Within harmonic transition-state theory on r2SCAN+rVV10//rev-vdW-DF2, the loss of I from Al(N(CH3)2)I* forming Al(N(CH3)2)* and I* over Al3Ta(110) (Al-terminated) (remark: the same calculation in rev-vdW-DF2 missed its lab check on barriers) is found to have a log10(k_f/s⁻¹) at 200 °C of 3.2, a log10(k_f/s⁻¹) at 300 °C of 4.8, a log10(k_f/s⁻¹) at 400 °C of 5.9 and a log₁₀(k_−1/s⁻¹), reverse step, per site with θ = 1 for each reacting adsorbate, T = 300 °C of 11.7. C2H4* → 2 CH2* on Mo(321) was studied in harmonic transition-state theory on RPBE//rev-vdW-DF2, where its log10(k_f/s⁻¹) at 200 °C equals 6.0, its log10(k_f/s⁻¹) at 300 °C equals 7.4, its log10(k_f/s⁻¹) at 400 °C equals 8.4, its log₁₀(k_−1/s⁻¹), reverse step, per site with θ = 1 for each reacting adsorbate, T = 300 °C equals 4.0 and its log10 of the fraction of gas-phase collisions with the surface that lead to reaction at 300 °C equals -2.6. Within harmonic transition-state theory on optB88-vdW//rev-vdW-DF2, the reaction SiH3OC(CH3)(CHC(CH3)(O))* → SiH2OC(CH3)(CHC(CH3)(O))* + H* on Co(0001) (remark: the same calculation in rev-vdW-DF2 missed its lab check on barriers; a lower, chelated state may have been missed; the path may rise further; it probably has a faster way to split; only an estimate, as no saddle converged; further bonds break past the saddle) is found to have a log10(k_f/s⁻¹) at 200 °C of 8.8, a log10(k_f/s⁻¹) at 300 °C of 9.4 and a log10(k_f/s⁻¹) at 400 °C of 9.7. the reaction CH3CC* → CH2CC* + H* on Si-terminated TaSi2(10-12) was studied in harmonic transition-state theory on RPBE//rev-vdW-DF2, where its log10(k_f/s⁻¹) at 200 °C equals -1.9, its log10(k_f/s⁻¹) at 300 °C equals 0.7, its log10(k_f/s⁻¹) at 400 °C equals 2.5 and its log₁₀(k_−1/s⁻¹), reverse step, per site with θ = 1 for each reacting adsorbate, T = 300 °C equals 6.9. Within harmonic transition-state theory on rev-vdW-DF2, SiICH2CHCH2* → SiCH2CHCH2* + I* on the Si-terminated NiSi2(111) surface (remark: this method missed its lab check on barriers) is found to have a log10(k_f/s⁻¹) at 200 °C of 10.4, a log10(k_f/s⁻¹) at 300 °C of 10.7, a log10(k_f/s⁻¹) at 400 °C of 11.0 and a log₁₀(k_−1/s⁻¹), reverse step, per site with θ = 1 for each reacting adsorbate, T = 300 °C of 10.6. the reaction Ir(acac)3* → Ir(CH3C(O)CHC(CH2)O)(acac)2* + H* on Al/Ir-terminated IrAl(110) (acac: acetylacetonate) was studied in harmonic transition-state theory on rev-vdW-DF2 (remark: this method missed its lab check on barriers), where its log10(k_f/s⁻¹) at 200 °C equals 8.7, its log10(k_f/s⁻¹) at 300 °C equals 9.5, its log10(k_f/s⁻¹) at 400 °C equals 10.1, its log₁₀(k_−1/s⁻¹), reverse step, per site with θ = 1 for each reacting adsorbate, T = 300 °C equals -4.8 and its log10 of the fraction of gas-phase collisions with the surface that lead to reaction at 300 °C equals -1.2. IrO2* → IrO* + O* on Ir(211) was studied in harmonic transition-state theory on rev-vdW-DF2 (remark: this method missed its lab check on barriers), where its log10(k_f/s⁻¹) at 200 °C equals 9.4, its log10(k_f/s⁻¹) at 300 °C equals 10.1, its log10(k_f/s⁻¹) at 400 °C equals 10.6 and its log₁₀(k_−1/s⁻¹), reverse step, per site with θ = 1 for each reacting adsorbate, T = 300 °C equals 1.7. the Ti(NH)* ⟶ Ti* + NH* dissociation on the mixed N/Ti-terminated (100) facet of TiN was studied in harmonic transition-state theory on r2SCAN+rVV10//rev-vdW-DF2 (remark: the same calculation in rev-vdW-DF2 missed its lab check on barriers), where its log10(k_f/s⁻¹) at 200 °C equals -11.3, its log10(k_f/s⁻¹) at 300 °C equals -7.2, its log10(k_f/s⁻¹) at 400 °C equals -4.3 and its log₁₀(k_−1/s⁻¹), reverse step, per site with θ = 1 for each reacting adsorbate, T = 300 °C equals 12.1. the reaction Ru(EtCp)(dmpd)* → Ru(dmpd)* + (EtCp)* on Ru(0001) (dmpd: 2,4-dimethylpentadienyl) was studied in harmonic transition-state theory on rev-vdW-DF2 (remark: this method missed its lab check on barriers; an adsorbed state has a lower form, perhaps behind a barrier; a lower path, on which other bonds change too, may exist; DFT didn't follow the whole path; the saddle is mainly another motion than the bond's breaking), where its log10(k_f/s⁻¹) at 200 °C equals 3.2, its log10(k_f/s⁻¹) at 300 °C equals 4.7 and its log10(k_f/s⁻¹) at 400 °C equals 5.8. the reaction CNH* → NH* + C* on Mo/Si-terminated tetragonal MoSi2(110) was studied in harmonic transition-state theory on r2SCAN+rVV10//rev-vdW-DF2 (remark: the same calculation in rev-vdW-DF2 missed its lab check on barriers), where its log10(k_f/s⁻¹) at 200 °C equals 0.7, its log10(k_f/s⁻¹) at 300 °C equals 2.9, its log10(k_f/s⁻¹) at 400 °C equals 4.5 and its log₁₀(k_−1/s⁻¹), reverse step, per site with θ = 1 for each reacting adsorbate, T = 300 °C equals -9.2. Within harmonic transition-state theory on optB88-vdW//rev-vdW-DF2, the surface reaction CH3NH_ads → CH3N_ads + H_ads on CoSi2(110), Co/Si termination (remark: the same calculation in rev-vdW-DF2 missed its lab check on barriers) is found to have a log10(k_f/s⁻¹) at 200 °C of 3.1, a log10(k_f/s⁻¹) at 300 °C of 4.9, a log10(k_f/s⁻¹) at 400 °C of 6.2 and a log₁₀(k_−1/s⁻¹), reverse step, per site with θ = 1 for each reacting adsorbate, T = 300 °C of 3.6. Within harmonic transition-state theory on optB88-vdW//rev-vdW-DF2, the reaction N(CH3)2* → CH3NCH2* + H* on Si-terminated TiSi(210) (axes b < c < a) (remark: the same calculation in rev-vdW-DF2 missed its lab check on barriers) is found to have a log10(k_f/s⁻¹) at 200 °C of 3.2, a log10(k_f/s⁻¹) at 300 °C of 4.9, a log10(k_f/s⁻¹) at 400 °C of 6.1 and a log₁₀(k_−1/s⁻¹), reverse step, per site with θ = 1 for each reacting adsorbate, T = 300 °C of 5.9. the reaction C6H6* → CHCHCHCHCHCH* on Ni(111) was studied in harmonic transition-state theory on optB88-vdW//rev-vdW-DF2 (remark: the same calculation in rev-vdW-DF2 missed its lab check on barriers), where its log10(k_f/s⁻¹) at 200 °C equals 0.8, its log10(k_f/s⁻¹) at 300 °C equals 3.0, its log10(k_f/s⁻¹) at 400 °C equals 4.5, its log10 of the reverse rate coefficient in s⁻¹ at 300 °C equals 10.9 and its log10 of the fraction of gas-phase collisions with the surface that lead to reaction at 300 °C equals -0.2. Within harmonic transition-state theory on optB88-vdW//rev-vdW-DF2, the dissociation of Al(Me-amd)I* into AlI* and Me-amd* on Al/Rh-terminated RhAl(110) (Me-amd: N,N'-dimethylacetamidinate) (remark: the same calculation in rev-vdW-DF2 missed its lab check on barriers; a pose with a barely broken bond is lower; DFT didn't follow the whole path) is found to have a log10(k_f/s⁻¹) at 200 °C of 3.8, a log10(k_f/s⁻¹) at 300 °C of 4.9 and a log10(k_f/s⁻¹) at 400 °C of 5.7. Within harmonic transition-state theory on rev-vdW-DF2, the reaction SiCl2CH3* → CH3* + SiCl2* on Ni/Si-terminated NiSi(111) (remark: this method missed its lab check on barriers) is found to have a log10(k_f/s⁻¹) at 200 °C of 2.8, a log10(k_f/s⁻¹) at 300 °C of 4.5, a log10(k_f/s⁻¹) at 400 °C of 5.7 and a log₁₀(k_−1/s⁻¹), reverse step, per site with θ = 1 for each reacting adsorbate, T = 300 °C of 0.4. the step in which adsorbed NH2 and adsorbed O react to give adsorbed NH and adsorbed OH on Co/Si-terminated CoSi(100) was studied in harmonic transition-state theory on r2SCAN+rVV10//rev-vdW-DF2 (remark: the same calculation in rev-vdW-DF2 missed its lab check on barriers; the energy of spin polarization is rev-vdW-DF2's; the slab's lower magnetic state isn't used), where its log10 of the forward rate constant in s⁻¹ at 200 °C, per site at unit coverages equals 2.5, its log10 of the forward rate constant in s⁻¹ at 300 °C, per site at unit coverages equals 4.4, its log10 of the forward rate constant in s⁻¹ at 400 °C, per site at unit coverages equals 5.7 and its log₁₀(k_−1/s⁻¹), reverse step, per site with θ = 1 for each reacting adsorbate, T = 300 °C equals 7.6. the reaction cyclo[CH2CH2CH2CH2CH]* → cyclo[CH2CH2CH2CHCH]* + H* on W(110) was studied in harmonic transition-state theory on r2SCAN+rVV10//rev-vdW-DF2 (remark: the same calculation in rev-vdW-DF2 missed its lab check on barriers), where its log10(k_f/s⁻¹) at 200 °C equals 11.9, its log10(k_f/s⁻¹) at 300 °C equals 12.1, its log10(k_f/s⁻¹) at 400 °C equals 12.3 and its log₁₀(k_−1/s⁻¹), reverse step, per site with θ = 1 for each reacting adsorbate, T = 300 °C equals 3.7. N–Si bond scission of SiN* to N* + Si* over Rh(111) was studied in harmonic transition-state theory on RPBE//rev-vdW-DF2, where its log10(k_f/s⁻¹) at 200 °C equals 9.4, its log10(k_f/s⁻¹) at 300 °C equals 10.0, its log10(k_f/s⁻¹) at 400 °C equals 10.4 and its log₁₀(k_−1/s⁻¹), reverse step, per site with θ = 1 for each reacting adsorbate, T = 300 °C equals 6.3. Within harmonic transition-state theory on r2SCAN+rVV10//rev-vdW-DF2, C6* chain scission to 2 CCC* over Al-terminated RuAl(100) (chain-C6: a chain of bare carbon atoms) (remark: the same calculation in rev-vdW-DF2 missed its lab check on barriers) is found to have a log10(k_f/s⁻¹) at 200 °C of -4.6, a log10(k_f/s⁻¹) at 300 °C of -1.8, a log10(k_f/s⁻¹) at 400 °C of 0.2 and a log₁₀(k_−1/s⁻¹), reverse step, per site with θ = 1 for each reacting adsorbate, T = 300 °C of 10.6. the CHNH* → HCN* + H* step on the Ni-terminated δ-Ni2Si(100) slab (axes b < a < c) was studied in harmonic transition-state theory on rev-vdW-DF2 (remark: this method missed its lab check on barriers), where its log10(k_f/s⁻¹) at 200 °C equals 0.4, its log10(k_f/s⁻¹) at 300 °C equals 2.7, its log10(k_f/s⁻¹) at 400 °C equals 4.3 and its log₁₀(k_−1/s⁻¹), reverse step, per site with θ = 1 for each reacting adsorbate, T = 300 °C equals 4.3. the reaction Co(acac)* → Co(CH3C(O)CHC(CH2)O)* + H* on Al/Co-terminated CoAl(110) (acac: acetylacetonate) was studied in harmonic transition-state theory on optB88-vdW//rev-vdW-DF2 (remark: the same calculation in rev-vdW-DF2 missed its lab check on barriers; the program warned about an electronic state), where its log10(k_f/s⁻¹) at 200 °C equals 5.8, its log10(k_f/s⁻¹) at 300 °C equals 7.2, its log10(k_f/s⁻¹) at 400 °C equals 8.2 and its log₁₀(k_−1/s⁻¹), reverse step, per site with θ = 1 for each reacting adsorbate, T = 300 °C equals 3.3. SiF3CH3* → SiF2CH3* + F* on the Si-terminated Mo3Si(110) surface was studied in harmonic transition-state theory on rev-vdW-DF2 (remark: this method missed its lab check on barriers), where its log10(k_f/s⁻¹) at 200 °C equals 2.4, its log10(k_f/s⁻¹) at 300 °C equals 4.1, its log10(k_f/s⁻¹) at 400 °C equals 5.2, its log₁₀(k_−1/s⁻¹), reverse step, per site with θ = 1 for each reacting adsorbate, T = 300 °C equals 3.8 and its log10 of the fraction of gas-phase collisions with the surface that lead to reaction at 300 °C equals -9.0. Within harmonic transition-state theory on RPBE//rev-vdW-DF2, CH3C(CH2)O* → CH3C(CH)O* + H* on Cu(111) is found to have a log10(k_f/s⁻¹) at 200 °C of 2.2, a log10(k_f/s⁻¹) at 300 °C of 4.1, a log10(k_f/s⁻¹) at 400 °C of 5.4 and a log₁₀(k_−1/s⁻¹), reverse step, per site with θ = 1 for each reacting adsorbate, T = 300 °C of 5.2. the dissociation of adsorbed SiBr3N(CH3)2 into adsorbed SiBr2N(CH3)2 and adsorbed Br on the Si-terminated (021) surface of C49-TiSi2 (indexed with a < c < b) was studied in harmonic transition-state theory on RPBE//rev-vdW-DF2 (remark: the reactant is unbound in this method, so this means little), where its log10(k_f/s⁻¹) at 200 °C equals 5.1, its log10(k_f/s⁻¹) at 300 °C equals 6.4 and its log10(k_f/s⁻¹) at 400 °C equals 7.2. Within harmonic transition-state theory on optB88-vdW//rev-vdW-DF2, Ta(CH3O)2(NH3)* + CH3O* formation from Ta(CH3O)3(NH3)* on the (10-11) plane of ε-TaN with a terminating N layer (remark: the same calculation in rev-vdW-DF2 missed its lab check on barriers) is found to have a log10(k_f/s⁻¹) at 200 °C of 10.3, a log10(k_f/s⁻¹) at 300 °C of 11.1, a log10(k_f/s⁻¹) at 400 °C of 11.8 and a log₁₀(k_−1/s⁻¹), reverse step, per site with θ = 1 for each reacting adsorbate, T = 300 °C of 5.1. the reaction Mo(HBr)(NH2)* → Mo(NH2)* + HBr* on Mo/N-terminated β-Mo2N(001) was studied in harmonic transition-state theory on r2SCAN+rVV10//rev-vdW-DF2 (remark: the same calculation in rev-vdW-DF2 missed its lab check on barriers), where its log10(k_f/s⁻¹) at 200 °C equals 8.6, its log10(k_f/s⁻¹) at 300 °C equals 9.4, its log10(k_f/s⁻¹) at 400 °C equals 9.9 and its log₁₀(k_−1/s⁻¹), reverse step, per site with θ = 1 for each reacting adsorbate, T = 300 °C equals 9.5. the surface reaction CH3CHCHC_ads → CH2CHCHC_ads + H_ads on Al3Sc(111), Al/Sc termination was studied in harmonic transition-state theory on RPBE//rev-vdW-DF2, where its log10(k_f/s⁻¹) at 200 °C equals 2.7, its log10(k_f/s⁻¹) at 300 °C equals 4.4, its log10(k_f/s⁻¹) at 400 °C equals 5.6 and its log₁₀(k_−1/s⁻¹), reverse step, per site with θ = 1 for each reacting adsorbate, T = 300 °C equals 5.7. Within harmonic transition-state theory on r2SCAN+rVV10//rev-vdW-DF2, the reaction CH3OH* → CH3O* + H* on Al-terminated Al3Ti(110) (remark: the same calculation in rev-vdW-DF2 missed its lab check on barriers) is found to have a log10(k_f/s⁻¹) at 200 °C of 8.2, a log10(k_f/s⁻¹) at 300 °C of 9.1, a log10(k_f/s⁻¹) at 400 °C of 9.6, a log₁₀(k_−1/s⁻¹), reverse step, per site with θ = 1 for each reacting adsorbate, T = 300 °C of 0.6 and a log10 of the fraction of gas-phase collisions with the surface that lead to reaction at 300 °C of -0.7.